DFT results

When an O atom (bonded to 1 In and 3 Zn; to 4 Zn without the defect; 3.00 Å from the defect) at interstitial H (charge -1; as a hydroxyl; nearest metals Zn at 2.4 Å, Zn at 2.5 Å, Zn at 2.5 Å, Zn at 2.6 Å and Zn at 2.7 Å) in amorphous In-Zn mixed oxide with a molar In-to-Zn ratio of 1:5 is calculated with r2SCAN (remark: such values missed their lab check; a learned potential made the glass; metals trap two of the electrons, and in HSE06 such forms are almost never as stable as charge +1; includes a lasting rearrangement of the glass), the ¹⁷O NMR quadrupolar coupling parameter C_Q is -1.10 MHz and the asymmetry parameter η of the electric field gradient tensor is 0.44. When an O atom (bonded to 1 In, 1 Ga and 1 Zn; 3.76 Å from the defect) at interstitial H (charge +1; as a hydroxyl; nearest metals Ga at 2.5 Å, Zn at 2.7 Å, In at 2.9 Å, Ga at 3.0 Å and In at 3.0 Å) in low-density a-InGaZnO4 (ρ = 5.24 g/cm³) is calculated with r2SCAN (remark: such values missed their lab check; a learned potential made the glass), the ¹⁷O NMR quadrupolar coupling parameter C_Q is 4.68 MHz and the asymmetry parameter η of the electric field gradient tensor is 0.70. We ran LAK on r²SCAN geometries on an O atom (bonded to 1 In and 2 Zn; 2.06 Å from the defect) at an O vacancy holding two H (charge +2; as one H on metal and a hydroxyl; the missing O was bonded to 1 Ga and 2 Zn; nearest metals Ga at 1.8 Å, Zn at 1.9 Å, Zn at 2.9 Å, Ga at 3.3 Å and Zn at 3.4 Å) in In-Ga-Zn oxide (amorphous, 1:1:4 metal atomic ratio) (remark: such values missed their lab check; a learned potential made the glass) and found that its ¹⁷O NMR quadrupolar coupling parameter C_Q is -3.15 MHz. When an O atom (bonded to 3 In and 1 Zn; 3.08 Å from the defect) at an O vacancy holding one H (charge +1; as H on metal; the missing O was bonded to 3 In and 1 Zn; nearest metals In at 1.9 Å, In at 2.5 Å, Zn at 2.6 Å, In at 2.7 Å and In at 3.3 Å) in In-Ga-Zn oxide (amorphous, 2:1:1 metal atomic ratio) is calculated with HSE06 on r²SCAN geometries (remark: such values missed their lab check; a learned potential made the glass; includes a lasting rearrangement of the glass), the ¹⁷O NMR quadrupolar coupling parameter C_Q is 2.81 MHz. When an O atom (bonded to 1 In, 1 Ga and 2 Zn; 3.81 Å from the defect) at an O vacancy holding one H (charge +1; as H on metal; the missing O was bonded to 1 In and 3 Zn; nearest metals Zn at 1.8 Å, In at 2.1 Å, Zn at 2.3 Å, Zn at 2.5 Å and Zn at 3.6 Å) in In-Ga-Zn oxide (amorphous, 1:1:2 metal atomic ratio) is calculated with HSE06 on r²SCAN geometries (remark: such values missed their lab check; a learned potential made the glass; the sign means little, as η is near 1), the ¹⁷O NMR quadrupolar coupling parameter C_Q is 2.15 MHz. When an O atom (bonded to 4 In; 3.28 Å from the defect) at an O vacancy holding one H (charge -1; as H on metal; the missing O was bonded to 3 In; nearest metals In at 1.8 Å, In at 2.0 Å, In at 2.5 Å, Zn at 2.6 Å and In at 3.6 Å) in In-Ga-Zn oxide (amorphous, 3:1:1 metal atomic ratio) is calculated with HSE06 on r²SCAN geometries (remark: such values missed their lab check; a learned potential made the glass; metals trap two of the electrons, and in HSE06 such forms are almost never as stable as charge +1), the ¹⁷O NMR quadrupolar coupling parameter C_Q is -2.03 MHz. When an O atom (bonded to 2 In and 2 Zn; 3.01 Å from the defect) at an O vacancy (charge +2; the missing O was bonded to 2 In, 1 Ga and 1 Zn; nearest metals Zn at 1.8 Å, Ga at 2.5 Å, In at 2.6 Å, In at 2.7 Å and Zn at 3.5 Å) in amorphous In-Ga-Zn oxide (In:Ga:Zn = 4:2:3) is calculated with HSE06 on r²SCAN geometries (remark: such values missed their lab check; a learned potential made the glass; the structure isn't a minimum in HSE06), the ¹⁷O NMR quadrupolar coupling parameter C_Q is 2.35 MHz. We ran r2SCAN on an O atom (bonded to 1 In, 1 Ga and 2 Zn at 1.88 to 2.25 Å) in In-Ga-Zn oxide (amorphous, 1:3:6 metal atomic ratio) (undefected host, quenched structure no. 2) (remark: such values missed their lab check; a learned potential made the glass) and found that its ¹⁷O NMR quadrupolar coupling parameter C_Q is -2.24 MHz and its asymmetry parameter η of the electric field gradient tensor is 0.89. We ran LAK on r²SCAN geometries on an O atom (bonded to 2 Ga and 1 Zn; 3.30 Å from the defect) at interstitial H (charge +1; as a hydroxyl; nearest metals Ga at 2.4 Å, Zn at 2.5 Å, Ga at 2.7 Å, Ga at 2.8 Å and Zn at 2.8 Å) in amorphous Ga-Zn mixed oxide with a molar Ga-to-Zn ratio of 2:1 (remark: such values missed their lab check; a learned potential made the glass) and found that its ¹⁷O NMR quadrupolar coupling parameter C_Q is 5.56 MHz. When an O atom (bonded to 3 In and 1 Zn; to 2 In and 2 Zn without the defect; 3.20 Å from the defect) at interstitial H (charge +1; as a hydroxyl; nearest metals Zn at 2.4 Å, Zn at 2.4 Å, In at 2.7 Å, In at 2.8 Å and In at 2.8 Å) in amorphous In-Ga-Zn oxide (In:Ga:Zn = 2:1:3) is calculated with r2SCAN (remark: such values missed their lab check; a learned potential made the glass), the ¹⁷O NMR quadrupolar coupling parameter C_Q is 1.80 MHz and the asymmetry parameter η of the electric field gradient tensor is 0.28. When an O atom (bonded to 4 In; 3.28 Å from the defect) at an O vacancy holding one H (charge +1; as H on metal; the missing O was bonded to 3 In; nearest metals In at 1.6 Å, In at 2.2 Å, In at 2.4 Å, In at 3.1 Å and In at 3.8 Å) in amorphous form of In2O3 is calculated with HSE06 on r²SCAN geometries (remark: such values missed their lab check; a learned potential made the glass; includes a lasting rearrangement of the glass), the ¹⁷O NMR quadrupolar coupling parameter C_Q is -2.57 MHz. We ran LAK on r²SCAN geometries on an O atom (bonded to 1 In and 2 Ga; 2.74 Å from the defect) at an O vacancy holding two H (charge +2; as one H on metal and a hydroxyl; the missing O was bonded to 1 In and 2 Ga; nearest metals In at 1.8 Å, Ga at 1.8 Å, Ga at 2.7 Å, Ga at 2.9 Å and Ga at 3.5 Å) in amorphous In-Ga oxide (In:Ga = 3:1) (remark: such values missed their lab check; a learned potential made the glass) and found that its ¹⁷O NMR quadrupolar coupling parameter C_Q is 4.59 MHz. We ran LAK on r²SCAN geometries on an O atom (bonded to 2 In, 1 Ga and 1 Zn at 1.82 to 2.50 Å) in In-Ga-Zn oxide (amorphous, 3:1:2 metal atomic ratio) (undefected host, quenched structure no. 7) (remark: such values missed their lab check; a learned potential made the glass) and found that its ¹⁷O NMR quadrupolar coupling parameter C_Q is -2.89 MHz. When an O atom (bonded to 2 In and 2 Zn; 3.04 Å from the defect) at an O vacancy (charge 0; the missing O was bonded to 3 In; nearest metals In at 1.3 Å, In at 2.2 Å, In at 3.0 Å, Zn at 3.3 Å and In at 3.3 Å) in In-Ga-Zn oxide (amorphous, 5:1:6 metal atomic ratio) is calculated with r2SCAN (remark: such values missed their lab check; a learned potential made the glass; includes a lasting rearrangement of the glass), the ¹⁷O NMR quadrupolar coupling parameter C_Q is -1.73 MHz and the asymmetry parameter η of the electric field gradient tensor is 0.41. When an O atom (bonded to 4 Zn; 2.83 Å from the defect) at an O vacancy holding one H (charge -1; as H on metal; the missing O was bonded to 1 In and 3 Zn; nearest metals Zn at 1.5 Å, Zn at 1.8 Å, In at 2.0 Å, Zn at 2.5 Å and Zn at 3.1 Å) in amorphous In-Zn mixed oxide with a molar In-to-Zn ratio of 1:3 is calculated with r2SCAN (remark: such values missed their lab check; a learned potential made the glass; it may ionize in a larger cell; metals trap two of the electrons, and in HSE06 such forms are almost never as stable as charge +1), the ¹⁷O NMR quadrupolar coupling parameter C_Q is -1.32 MHz and the asymmetry parameter η of the electric field gradient tensor is 0.55. We ran HSE06 on r²SCAN geometries on an O atom (bonded to 3 Ga at 1.84 to 1.96 Å) in In-Ga-Zn oxide (amorphous, 2:2:1 metal atomic ratio) (undefected host, quenched structure no. 1) (remark: such values missed their lab check; a learned potential made the glass) and found that its ¹⁷O NMR quadrupolar coupling parameter C_Q is 5.41 MHz.